{"formula": "orthorhombic Sr4MnRuO8", "sg": "Cmmm", "xc": "r²SCAN+U", "remark": "without LO-TO splitting", "highest-frequency Γ mode without LO–TO splitting [1/cm]": 762}
{"formula": "monoclinic Ba2LaHfO6", "sg": "C2/m", "xc": "DFT (r2SCAN)", "remark": "has imaginary modes; may be too low, without LO-TO splitting", "maximum phonon frequency [1/cm]": 696}